DFT results

Formula	Space group	Method	RPA underbinding in the cohesive energy [eV per atom]
α-AlF₃	-	derived from diffusion Monte Carlo on cohesion (with LDA's fixed nodes) and from the RPA on formation and cohesion (on r2SCAN's orbitals)	0.26
B₃AsP₂	Imm2, No. 44	derived from diffusion Monte Carlo on cohesion (with LDA's fixed nodes) and from the RPA on formation and cohesion (on r2SCAN's orbitals)	0.24
low-cristobalite AlPO4	C2221	derived from diffusion Monte Carlo on cohesion (with LDA's fixed nodes) and from the RPA on formation and cohesion (on r2SCAN's orbitals)	0.32
NaAl(CO3)2	R-3	derived from diffusion Monte Carlo on cohesion (with LDA's fixed nodes) and from the RPA on formation and cohesion (on r2SCAN's orbitals)	0.33
AlSbO₄	P4̄2₁m, No. 113	derived from diffusion Monte Carlo on cohesion (with LDA's fixed nodes) and from the RPA on formation and cohesion (on r2SCAN's orbitals)	0.36
SiB₂CS₂	P3m1, No. 156	derived from diffusion Monte Carlo on cohesion (with LDA's fixed nodes) and from the RPA on formation and cohesion (on r2SCAN's orbitals)	0.35
Be₃Al₂C₃	P3m1, No. 156	derived from diffusion Monte Carlo on cohesion (with LDA's fixed nodes) and from the RPA on formation and cohesion (on r2SCAN's orbitals)	0.25
seifertite (SiO₂)	-	derived from diffusion Monte Carlo on cohesion (with LDA's fixed nodes) and from the RPA on formation and cohesion (on r2SCAN's orbitals)	0.29
kotoite-type Mg₃(BO₃)₂	-	derived from diffusion Monte Carlo on cohesion (with LDA's fixed nodes) and from the RPA on formation and cohesion (on r2SCAN's orbitals)	0.26
kappa-Al₂O₃	-	derived from diffusion Monte Carlo on cohesion (with LDA's fixed nodes) and from the RPA on formation and cohesion (on r2SCAN's orbitals)	0.31
AlSi₂C₂N	P6₃mc, No. 186	derived from diffusion Monte Carlo on cohesion (with LDA's fixed nodes) and from the RPA on formation and cohesion (on r2SCAN's orbitals)	0.35
BeB₂	F4̄3m, No. 216	derived from diffusion Monte Carlo on cohesion (with LDA's fixed nodes) and from the RPA on formation and cohesion (on r2SCAN's orbitals)	0.28
B₂PS	P3̄m1, No. 164	derived from diffusion Monte Carlo on cohesion (with LDA's fixed nodes) and from the RPA on formation and cohesion (on r2SCAN's orbitals)	0.27
Al₃SbTe₃	R3m, No. 160	derived from diffusion Monte Carlo on cohesion (with LDA's fixed nodes) and from the RPA on formation and cohesion (on r2SCAN's orbitals)	0.14
BeB₁₂N₂	R3̄m, No. 166	derived from diffusion Monte Carlo on cohesion (with LDA's fixed nodes) and from the RPA on formation and cohesion (on r2SCAN's orbitals)	0.38
B₂₄C₃O₂	Cm, No. 8	derived from diffusion Monte Carlo on cohesion (with LDA's fixed nodes) and from the RPA on formation and cohesion (on r2SCAN's orbitals)	0.44
CO2	Pbcn	derived from diffusion Monte Carlo on cohesion (with LDA's fixed nodes) and from the RPA on formation and cohesion (on r2SCAN's orbitals)	0.35
MgB₂C₆	P2₁/c, No. 14	derived from diffusion Monte Carlo on cohesion (with LDA's fixed nodes) and from the RPA on formation and cohesion (on r2SCAN's orbitals)	0.44
SiB₁₂C₂	Cm, No. 8	derived from diffusion Monte Carlo on cohesion (with LDA's fixed nodes) and from the RPA on formation and cohesion (on r2SCAN's orbitals)	0.42
BC₈N	Cc, No. 9	derived from diffusion Monte Carlo on cohesion (with LDA's fixed nodes) and from the RPA on formation and cohesion (on r2SCAN's orbitals)	0.48
As₂O₅	C2/c, No. 15	derived from diffusion Monte Carlo on cohesion (with LDA's fixed nodes) and from the RPA on formation and cohesion (on r2SCAN's orbitals)	0.22
rhombohedral Al₄C₃	-	derived from diffusion Monte Carlo on cohesion (with LDA's fixed nodes) and from the RPA on formation and cohesion (on r2SCAN's orbitals)	0.31
NiAs-type BaO	-	derived from diffusion Monte Carlo on cohesion (with LDA's fixed nodes) and from the RPA on formation and cohesion (on r2SCAN's orbitals)	0.19
CaMgTe₂	R3̄m, No. 166	derived from diffusion Monte Carlo on cohesion (with LDA's fixed nodes) and from the RPA on formation and cohesion (on r2SCAN's orbitals)	0.28
BaMgO2	P3121	derived from diffusion Monte Carlo on cohesion (with LDA's fixed nodes) and from the RPA on formation and cohesion (on r2SCAN's orbitals)	0.12
SrO	Pm3̄m, No. 221	derived from diffusion Monte Carlo on cohesion (with LDA's fixed nodes) and from the RPA on formation and cohesion (on r2SCAN's orbitals)	0.15
B₆As	Cmce, No. 64	derived from diffusion Monte Carlo on cohesion (with LDA's fixed nodes) and from the RPA on formation and cohesion (on r2SCAN's orbitals)	0.39
AlAsO₄	I4̄, No. 82	derived from diffusion Monte Carlo on cohesion (with LDA's fixed nodes) and from the RPA on formation and cohesion (on r2SCAN's orbitals)	0.28
Mg₄(CN₂)N₂	Pnma, No. 62	derived from diffusion Monte Carlo on cohesion (with LDA's fixed nodes) and from the RPA on formation and cohesion (on r2SCAN's orbitals)	0.17
trigonal Mg₃As₂	-	derived from diffusion Monte Carlo on cohesion (with LDA's fixed nodes) and from the RPA on formation and cohesion (on r2SCAN's orbitals)	0.12
SiB₅C	Cm, No. 8	derived from diffusion Monte Carlo on cohesion (with LDA's fixed nodes) and from the RPA on formation and cohesion (on r2SCAN's orbitals)	0.37
mazorite (Ba₃(PO₄)₂)	-	derived from diffusion Monte Carlo on cohesion (with LDA's fixed nodes) and from the RPA on formation and cohesion (on r2SCAN's orbitals)	0.27